First-principles data

KMnScTe3 (Cmcm)
functional: r2SCAN+rVV10
electron effective mass along the c axis: 0.88 m₀
a-axis electron effective mass: 1.4 m₀
effective mass of electrons along the crystallographic b axis: 19 m₀

Rb3BeF5 (I4/mcm)
functional: r²SCAN
electron effective mass in the ab plane: 0.51 m₀
electron effective mass along the c axis: 0.49 m₀

SnF4 (P21/c)
functional: r2SCAN+rVV10
effective mass of electrons at an angle of 12° to the crystallographic c axis: 0.58 m₀
effective mass of electrons along the crystallographic b axis: 0.65 m₀
m_e* at 12° from the (100) plane normal: 0.67 m₀

Ba3Lu2O5Se (P4/mmm)
functional: r²SCAN
electron effective mass in the ab plane: 0.74 m₀
electron effective mass along the c axis: 0.35 m₀

LiSr2US5 (Cmc21)
functional: r²SCAN
electron effective mass along the c axis: 8.9 m₀
a-axis electron effective mass: 10 m₀

C14H9BrOS (P21)
functional: r2SCAN+rVV10
a-axis electron effective mass: 2.1 m₀
effective mass of electrons along the crystallographic b axis: 3.2 m₀
electron effective mass along the c axis: 27 m₀

CsScPo2 (P63/mmc)
functional: r2SCAN+rVV10
electron effective mass in the ab plane: 0.56 m₀
electron effective mass along the c axis: 0.86 m₀

InCrF5 (Immm)
functional: r2SCAN+U
a-axis electron effective mass: 0.70 m₀
effective mass of electrons along the crystallographic b axis: 0.75 m₀
electron effective mass along the c axis: 1.3 m₀

C12H9I2N3Pb (Cc)
functional: r2SCAN+rVV10
effective mass of electrons at an angle of 3° to the crystallographic c axis: 1.2 m₀
m_e* at 3° from the (100) plane normal: 7.7 m₀

NaCo(CO3)2 (R-3)
functional: r2SCAN+U
electron effective mass in the ab plane: 8.0 m₀

RbNpCl4 (C2/c)
functional: r2SCAN+rVV10
electron effective mass along the c axis: 0.19 m₀
electron effective mass perpendicular to the bc plane: 8.7 m₀
effective mass of electrons along the crystallographic b axis: 9.8 m₀

C14H16N2O3S (Pc)
functional: r2SCAN+rVV10
m_e* at 18° from the (100) plane normal: 3.1 m₀
effective mass of electrons at an angle of 18° to the crystallographic c axis: 22 m₀
effective mass of electrons along the crystallographic b axis: 40 m₀

RuOF (P42/m)
functional: r²SCAN
electron effective mass in the ab plane: 7.9 m₀
electron effective mass along the c axis: 12 m₀

Cs2CuCl3 (C2/c)
functional: r2SCAN+rVV10
effective mass of electrons along the crystallographic b axis: 0.40 m₀
effective electron mass at 2° to the [101] direction: 0.41 m₀
effective electron mass at 10° to the [10−1] direction: 0.48 m₀

Ag2PdCl2F2 (Cmce)
functional: r²SCAN
a-axis electron effective mass: 0.91 m₀
electron effective mass along the c axis: 3.8 m₀
effective mass of electrons along the crystallographic b axis: 10 m₀

C11H13NO3S (P-1)
functional: r2SCAN+rVV10
electron m* at 6° relative to the a axis: 3.8 m₀
electron effective mass m* along a direction tilted 7° from the reciprocal axis b*: 23 m₀